DFT results

HSE06 run on MnFe2Co3 [#123], +1.2% biaxial strain in the (110) plane finished: DOS near EF (about ±0.2 eV) = 0.250 states/eV per atom, spin polarization P close to the Fermi level = -18.95 %, largest single-site spin moment (m_max) = 3.718 Bohr magnetons, strain energy = 3.642 meV/atom, mean in-plane stress σ∥ (positive = tensile) = 3.929 GPa